DFT-LDA gives the rhombohedral CrNaSe2(11-20) surface [R3m] (7.4 Å film) (remark: doubtful: it includes the strain energy of another functional's geometry) a surface energy of 0.81 J/m2.